* a-In-Ti-O (In:Ti = 5:1) containing an H_i defect, 155-atom sample no. 2: HISS + transition-state theory with r2SCAN prefactors (remark: a learned potential made the glass; the activation energy is too high, to judge by measurements on In-Ga-Zn oxides) activation energy for defect diffusion (charge +1, 100–400 °C) 1.65 eV, lg(D_0 / cm² s⁻¹), charge state +1, Arrhenius fit over 100–400 °C 0.0